First-principles data

Within GGA-PBEsol, SiGe2N4 (space group I-42d) (-1.5% biaxial strain in the (001) plane) is found to have a strain energy of 4.316 meV/atom and a direction-averaged in-plane stress σip (positive for tension) of -4.129 GPa.
Within DFT-LDA, a two-dimensional (2D) nanosheet of ordered PbS0.5Se0.5 (+4% uniaxial strain along a shortest lattice vector) is found to have a strain energy of 8.699 meV/atom and an in-plane uniaxial stress (+ tensile, − compressive) of 1.561 N/m.